an O vacancy near the interface of amorphous HfO2 on amorphous InGa3Zn2O8, 1.7 Å into the amorphous InGa3Zn2O8 from interface 2, total charge +2, reaction: H in the O vacancy + H on a nearby anion → the vacancy + H2 / HISS + transition-state theory with a kT/h prefactor (remark: one path at one site in one model; not checked against measurements) / lg(kf/s⁻¹), ZPE-corrected, at 125 °C: 6.9 / lg(kf/s⁻¹), ZPE-corrected, at 400 °C: 9.6 / log10 of the backward rate constant in s⁻¹, including ZPE correction, at 125 °C: 5.0 / log10 of the backward rate constant in s⁻¹, including ZPE correction, at 400 °C: 8.5